First-principles data

Calculations on the (100) surface of Ag2GaAl6 (space group C2/m) (12.7 Å film) with HSE06 yield a density of states within about 0.2 eV of the Fermi energy of 0.382 states/eV per atom.
Calculations on a Se dopant on a Te site (3-fold site) in Cr4Te8V (space group P-3m1) (1 in 16) with MS-B86bl (remark: doubtful: it includes the strain energy of another functional's geometry) yield a ΔE_sub of -0.40 eV.
Calculations on the (11-20) surface of InAlPSb (space group R3m) (4.2 Å film) with PBEsol yield a computed E_gap of 1.61 eV.
With r2SCAN, we obtain for Bi2Ni (110) (space group Pa-3) (9.2 Å film) a nearest-neighbor distance averaged over all atoms of 2.649 Å, a separation of the film's two opposite outermost atomic planes of 8.075 Å and a closest atom–atom distance of 2.561 Å.
Calculations on CoNi2Si2Ti (100) (space group P21/m) (11.4 Å film) with r2SCAN yield a density of states within about 0.2 eV of the Fermi energy of 0.754 states/eV per atom.
With WC, we obtain for Ag4Pt (space group I4/m) (remark: doubtful: it includes the strain energy of another functional's geometry) an E_f of 0.01 eV atom⁻¹.
Calculations on C substituting for N (next to 3 Sc and 3 Zr) in Sc3Zr5N8 (space group R-3m) (1 in 16) with SevenNet-l3i5 (machine-learned potential) yield a ΔE_sub of 1.83 eV.
Calculations on CoFeMn2 (space group I-4m2) with PBEsol (remark: doubtful; without LO-TO splitting) yield a highest Γ-point phonon frequency of 272 cm-1.
Calculations on Au substituting for Sn in Ag2SnSiTe4 (space group Fmm2) (1 in 4) with HSE06 yield a computed maximum gap around the Fermi energy of 0.600 eV and a computed ε(lowest unoccupied) − ε(highest occupied) of 0.000 eV.
With mBEEF, we obtain for a (010) film of RuTa (about 10 Å thick, with Ni for the outermost Ru) a density of states within about 0.2 eV of the Fermi energy of 1.248 states/eV per atom.
With MS0, we obtain for Al3Au2GaTi2 (space group Fmmm) (remark: doubtful: it includes the strain energy of another functional's geometry) an E_f of -0.62 eV atom⁻¹.
With PBEsol, we obtain for CoPtCu3 (space group Cm) an incompressibility of 201 GPa.
With HSE06, we obtain for TiVMo2N4 (space group P3m1) (remark: doubtful: it includes the strain energy of another functional's geometry) an E_f of -0.85 eV atom⁻¹.
Calculations on a neutral W-on-Pt antisite (site 1 of 2) in Ir4Mo5Pt2W (space group Pmm2) (48-atom cell) with r2SCAN yield an average outward displacement of the defect's nearest neighbors of -0.011 Å and a displacement d_max of the most displaced host atom of 0.050 Å.
Calculations on BaO5PbSr2 (space group P-42m) with HSE06 yield an E_f of -2.07 eV atom⁻¹.
Measurements on BP (F-43m) find a band gap of 2.0 eV (298 K). With HSE06, we obtain for zinc-blende BP (space group F-43m) a computed E_gap of 2.13 eV.
Calculations on HfN4Zr3 (110) (space group P4/mmm) (11.4 Å film) with LDA yield an E_vac − E_F of 2.67 eV.
With HSE06, we obtain for AuPd2Si4 (11-20) (space group R-3m) (9.7 Å film) a computed E_gap of 0.00 eV.
Calculations on a sheet of INTh (space group P4/nmm) (1 layer) with MS2 yield an E_vac − E_VBM of 6.10 eV.
Calculations on AlNi3 (100) (space group Pmmn) (8.1 Å film) with MS-PBEl yield a density of states within about 0.2 eV of the Fermi energy of 1.357 states/eV per atom.
Calculations on Ni3Pt (space group R-3m) with EAM (force field) yield a V/N of 11.4 Å^3/atom.
Calculations on a neutral Cu vacancy (site 4 of 5) in Pt4NiCu11 (space group Fmmm) (32-atom cell) with PBEsol yield a density of states within about 0.4 eV of the Fermi energy of 0.716 states/eV per atom.
With mBEEF, we obtain for CrNi4 (space group I4/m) (remark: doubtful: it includes the strain energy of another functional's geometry) an E_f of 0.11 eV atom⁻¹.
Calculations on MoW (100) (space group P4/nmm) (6.7 Å film) with N12 yield a computed E_gap of 0.00 eV.